At the PBEsol at r²SCAN's lattice level, a Ge vacancy paired with a P atom occupying a Ge lattice site in α-quartz GeO2 (P3121) (charge -1, C1 symmetry) (remark: further local modes may be missing) shows a shortest P–O bond length at the defect of 1.474 Å and a d(O–O) at the defect of 1.457 Å.